rhodium silicide (RhSi) [Pnma], off-center N_Rh by RPBE (remark: not checked against measurements; may depend on the cell's size) -> E_f − E_f,min for N sites, Rh-rich limit bounded by zero native defect formation energy 1.95 eV, E_f − E_f,min for N sites, Si-rich limit bounded by zero native defect formation energy 0.00 eV, formation energy relative to the most stable N site, at the midpoint of the chemical potential range 0.03 eV
amorphous SiO2 with 4.1 OH per nm², Mo(CO)6 adsorbed on a full inhibitor layer of (dimethylamino)trimethylsilane (bound by SiMe3(NMe2) + H* → SiC3H9* + C2H7N; 2.8 per nm²), less one molecule per cell,, 1.45 nm² cell by r2SCAN+rVV10 (remark: one patch of a glass that a learned potential made; the slab has a lower form) -> closest C···H contact, C of the molecule to H of an inhibitor 2.68 Å, height of the precursor's Mo relative to the undisturbed layer's topmost non-H atom 1.0 Å, Q_Bader(adsorbate) -0.03 e
reaction Ru(C6H6)(chd)* + O* → Ru(cyclo[CH2CHCHCHCHCH])(C6H6)* + OH* on Ru(0001), chd: 1,3-cyclohexadiene by optB88-vdW//rev-vdW-DF2 (remark: the same calculation in rev-vdW-DF2 missed its lab check) -> activation energy Ea (reference: reactants adsorbed separately) 1.93 eV
fluorinated α-Al2O3(0001), with 15.3 F per nm², reaction Al* + 3 F* + 3 SiH4(g) → Al vacancy + AlH3(g) + 3 SiH3F(g) at a top Al atom (originally bonded to 3 O and 3 F), 1.37 nm² cell by ωB97M-V//r2SCAN+rVV10 (remark: r2SCAN+rVV10 missed its lab check on which materials etch) -> overall reaction energy per atom removed 6.41 eV
splitting of chemisorbed CH3CH into adsorbed CH2CH and a hydrogen adatom on Al-terminated θ-CuAl2(001) by optB88-vdW//rev-vdW-DF2 (remark: not checked against measurements) -> ΔE of reaction with adsorbates at infinite separation 0.13 eV
initially clean MgO(100) with 2.8 adsorbed HF molecules per nm², 1.41 nm² slab cell by r2SCAN+rVV10 (remark: a rebuilt layer, which a real surface needn't reach) -> mean QTAIM (Bader) atomic charge in the starting surface, surface Mg subsequently bonded to 1 added F 1.74 e, final-state mean Bader charge of surface magnesium bonded to 1 added F 1.75 e, pre-modification average Mg–O back-bond distance (bonds that remain unbroken) at surface Mg sites that bind 1 added F 2.098 Å, final mean length of surviving Mg–O back bonds at surface Mg coordinated by 1 added F 2.099 Å
pristine (101) facet of anatase TiO2, C atom (in C3H9Si; bonded to 3 H and Si; one of 3 alike) of the adsorbed product of the step SiMe3(NMe2) → SiMe3* + NMe2*, coverage = 0.86/nm2 by r2SCAN on r2SCAN+rVV10 geometries (remark: the product may have lower forms) -> ground-state q_Bader(C) -0.77 e, net Bader charge of the core-ionized carbon atom, core-hole charge included -1.41 e, adsorbate Bader electron gain in the core-hole state (overstates charge transfer) 0.12, initial-state C 1s CLS range over like atoms (max − min) 0.19 eV
Ga-Zn-O in the amorphous phase (Ga:Zn at. ratio 1:1), Ga atom (neighbours O at 1.81, 1.84, 1.84 and 1.85 Å; nearest metal Ga at 2.97 Å; 3.82 Å from the defect) at an O vacancy (charge +1; the missing O was bonded to 2 Ga and 1 Zn; nearest metals Ga at 1.8 Å, Ga at 1.9 Å, Zn at 2.6 Å, Ga at 3.5 Å and Ga at 3.8 Å) by DFT-r2SCAN (remark: not checked against measurements; a learned potential made the glass; this method's Ga and In couplings were 30 to 70% too small in two measured radicals; the isotropic part lacks core polarization; this form is never the stable one in HSE06) -> isotropic ⁶⁹Ga hyperfine interaction A_iso -16.0 MHz, gallium-69 principal hyperfine value of least magnitude -15.4 MHz, intermediate-magnitude principal component of the gallium-69 hyperfine interaction -16.0 MHz, largest-magnitude principal value of the ⁶⁹Ga hyperfine tensor -16.6 MHz
aqueous-phase silicon–nitrogen bond hydrolysis assisted by NH3 in silicon nitride modeled as the SiF3-NHSiH3 cluster, 3 additional explicit water molecules, 1 M etchant, associative mechanism by ωB97M-V/SMD//B3LYP-D4 (remark: this method missed its lab check; no saddle was found, so a constrained structure stands in for it) -> ΔE_elec of TS1 (Si-O formation) vs. separated reactants -30.6 kJ mol⁻¹
gaseous SCl, name: sulfur monochloride by ωB97M-V//ωB97X-D3(BJ) (remark: not checked against measurements) -> vertical ionization energy 9.70 eV, vertical EA 2.31 eV, vertical detachment energy of the anion 2.60 eV
boron-doped wurtzite AlN (8.33% of cation sites), cell and ions relaxed to zero stress, one Al44B4N48 SQS cell, single ferroelectric domain by r2SCAN+rVV10 -> frozen-ion piezoelectric constant e33 -0.45 C m⁻², e33 (internal-strain contribution) 1.84 C m⁻², clamped-ion elastic stiffness constant c33 494 GPa
gas-phase reaction WBr5 → WBr4 + Br by a collision-limit estimate on CCSD(T)//PBE0-D3(BJ) with Lindemann falloff (remark: not checked against measurements; spin-orbit coupling is treated only roughly) -> decadic logarithm of the maximum rate coefficient in s⁻¹ at 300 °C in 100 Pa of N2 -1.4
wurtzite aluminum nitride [P63mc], C in an interstitial position (C(i)), most stable geometry for each charge state by DFT-r2SCAN (remark: not checked against measurements) -> relaxation volume at charge +2, Fermi level at the top of the valence band 12.8 Å^3, trace of the relaxation volume tensor for q = +2, EF at the CBM 26.3 Å^3, slope of defect formation energy vs. (001) biaxial tensile strain, charge state +2, Fermi level at VBM 1 meV/%, dE_f/dε (uniaxial stress ∥ [100], tensile ε > 0, q = +2, EF = E_VBM) 0 meV/%
boron-doped wurtzite GaN (16.7% of cation sites), (0001) layer biaxially strained by -2%, one Ga40B8N48 quasirandom cell, no configurational averaging by r2SCAN+rVV10 (remark: not checked against measurements) -> cell length a 3.009 Å, cell length c 5.091 Å
C2H4 adsorbate on a bare germanium (100) substrate, p(2×2) buckled-dimer surface, intact molecule, surface coverage 0.78 nm^-2 by HSE06-D3//r2SCAN+rVV10 (remark: the same calculation in r2SCAN+rVV10 missed its lab check) -> Ead (negative values indicate attraction to the surface) -1.44 eV
In-Ga-Zn oxide (amorphous, 1:2:1 metal atomic ratio), O atom (neighbours Ga at 1.85 Å (which has 4 O), Ga at 1.99 Å (5 O), In at 2.24 Å (6 O), In at 2.47 Å (6 O); 2.54 Å from the defect) at an O vacancy (charge +2; the missing O was bonded to 1 In and 2 Ga; nearest metals Ga at 2.1 Å, In at 2.4 Å, Ga at 2.5 Å, Ga at 3.2 Å and Ga at 3.4 Å) by r2SCAN with a full core hole (remark: such values missed their lab check; a learned potential made the glass) -> ΔE_onset (O K-edge XAS, relative to the same atom without the defect) 0.05 eV, O K-edge NEXAFS centroid shift referenced to the same atom without the defect 0.06 eV
a free-standing (100) film of 6 cation layers cut from polar orthorhombic (Pca21) ZrO2, polar axis c, 1×2 cell, bare, doped with 2 Y for Zr and 1 O vacancy per 51 Å² cell, dopants in the outermost cation layer by r2SCAN on r2SCAN+rVV10 geometries (remark: the same calculation in r2SCAN+rVV10 missed its lab check; the doped film is only metastable; the doped film is only metastable with the dopants in the middle) -> E_seg(Y) relative to the slab's central layers (negative means segregation is preferred) -0.353 eV per Y
the reaction Al(CH3CH(CH2)CH3)(Cp)* → Al(Cp)* + CH3CH(CH2)CH3* on Al-terminated γ-TiAl(110) by r2SCAN+rVV10//rev-vdW-DF2 (remark: the same calculation in rev-vdW-DF2 missed its lab check; no saddle, as the path falls straight to the products; the slab's lower magnetic state isn't used) -> activation energy along the proposed path, from the adsorbed reactant 0.05 eV
4H-silicon carbide, native Si interstitial (Si(i)), 4H polytype, charge +4, atom: C with 5 Si at 1.83 to 2.02 Å, 1.8 Å from the defect by DFT-r2SCAN -> C Bader charge q (ground state) -2.87 e, C Bader charge variation ΔQ with respect to the perfect lattice -0.14 e
In-Ga-Zn oxide (amorphous, 3:1:2 metal atomic ratio), O atom (bonded to 2 In and 1 Ga at 1.87 to 2.36 Å), quenched, defect-free, sample ID 3 by HSE06 on r2SCAN geometries (remark: such values missed their lab check; a learned potential made the glass; the sign means little, as η is near 1) -> nuclear quadrupole coupling constant C_Q of ¹⁷O 2.08 MHz
Mo(NMe2)4 adsorbed on β-Si3N4(0001) with 6.0 F and 6.0 NH per nm², intact molecule, surface coverage 0.67 nm^-2 by r2SCAN+rVV10 -> closest nonbonded H···H contact between adsorbate and surface 2.16 Å
alpha-gallium(III) nitride, Rh in an interstitial position (Rh(i)), net spin moment: 1 μB for charge +2, 2 μB for charge +1 by r2SCAN + one-dimensional multiphonon theory with HSE06 coupling (remark: other routes probably dominate; depends on where the coupling is taken; such values missed their lab check badly, and real capture can be far faster) -> direct NMP electron capture cross section, 300 K, charge state +2 1.4e-15 cm²
La3Pd5Si [Imma], after r2SCAN structural relaxation, unit cell with a < c < b by PBEsol + Boltzmann transport with a constant mean free path (remark: the same calculation in r2SCAN missed its lab check) -> apparent carrier density 1/(e·abs(⟨RH⟩)) at 295 K 2.51 ×10²² cm⁻³, Hall mobility per nm of mean free path at 295 K 0.905 cm²/Vs
amorphous InGaZnO4, nearest metal to an H on metal at interstitial H (charge -1) by LAK ΔSCF on r2SCAN geometries (remark: not checked against measurements; a learned potential made the glass; without the cell's charged background, about 0.2 eV higher per unit of positive charge; some sites aren't minima in HSE06; some sites include a lasting rearrangement of the glass; most sites probably have a lower form) -> Ga 2p ⟨ΔEb⟩ over 17 Ga sites (zero at the mean Ga binding energy of the film without defects) -0.18 eV, lowest Ga 2p binding energy shift among 17 Ga sites with respect to the Ga average in the defect-free film -0.49 eV, shift in Ga 2p core-electron binding energy (ΔCEBE) from the Ga average of the film without defects, maximum of 17 gallium sites 0.48 eV, Ga 2p XPS binding energy shift from the gallium average of the defect-free film, mean of the 8 sites coordinated to 3 O and 1 H -0.09 eV, Ga 2p XPS binding energy shift from the gallium average of the defect-free film, mean of the 7 sites coordinated to 4 O and 1 H -0.24 eV
gallium(III) phosphide (GaP) [F-43m], Frank partial bounding an intrinsic stacking fault, partial with b = 1/3⟨111⟩ bounding a (111) stacking fault, ξ ∥ ⟨110⟩, lowest-energy core of those found, dipole supercell with cores 17 Å apart by DFT-r2SCAN (remark: not checked against measurements) -> min. bond angle (P core) 83 degrees, max. bond angle, P dislocation core 146 degrees, min. ΔV_Voronoi/V_bulk, P core -7.7 %, maximum change in atomic Voronoi volume relative to bulk at the P core 19.6 %
gaseous AlMe(OH), name: hydroxo(methyl)aluminium by binary-encounter-Bethe (BEB) theory on Hartree-Fock orbitals with an ωB97M-V threshold (remark: not checked against measurements) -> peak total electron-impact ionisation cross-section 8.00 Å², electron energy E_max at peak ionization cross section 69 eV
gas-phase dissociative electron attachment e⁻ + AlH(iBu) → AlH + iBu⁻ by r2SCAN-D4//ωB97X-D3(BJ) (remark: not checked against measurements) -> thermodynamic energy threshold E_thr at 0 K 2.01 eV
CH2CCH2* + O* → CH2CCH* + OH* on Ir(211) by rev-vdW-DF2 (remark: not checked against measurements) -> ΔE of reaction with adsorbates at infinite separation -0.19 eV
Hf3Nb2Ga3 [P63/mcm], r2SCAN-relaxed structure by r2SCAN+SOC + Boltzmann transport with a constant relaxation time (remark: the same calculation in r2SCAN missed its lab check on Hall coefficients for a constant mean free path; a component's sign depends on the scattering that is assumed) -> ordinary low-field Hall coefficient RH for B ∥ a at 295 K (negative for electrons) -4.22 ×10⁻¹⁰ m³/C, low-field ordinary Hall coeff. (295 K, B ∥ c, n-type negative) 4.52 ×10⁻¹⁰ m³/C, orientationally averaged weak-field ordinary Hall coefficient at 295 K -1.30 ×10⁻¹⁰ m³/C
amorphous In-Ga-Zn oxide (In:Ga:Zn = 1:3:2), O atom (bonded to 2 Ga and 2 Zn at 1.88 to 2.24 Å), defect-free, quenched sample 1 by LAK on r2SCAN geometries (remark: such values missed their lab check; a learned potential made the glass) -> nuclear quadrupole coupling constant C_Q of ¹⁷O 3.55 MHz
yttrium monosilicide (YSi) [Cmcm], V_Y–V_Si complex by RPBE (remark: the same calculation in r2SCAN missed its lab check on diffusion in compounds; a lower path may exist) -> activation energy for migration along [100] 1.84 eV, sum of defect formation energy and migration barrier along a, stoichiometric crystal at 300 °C 4.99 eV, activation energy for migration along [010] 1.84 eV, activation energy for diffusion along b (formation + migration), stoichiometric crystal at 300 °C 4.99 eV, Em along c 1.38 eV, c-axis diffusion activation energy Q, E_f + Em, stoichiometric composition at 300 °C 4.53 eV
gaseous MoCp2(OMe), name: bis(cyclopentadienyl)(methoxo)molybdenum by ωB97M-V//ωB97X-D3(BJ) -> ground state multiplicity M 2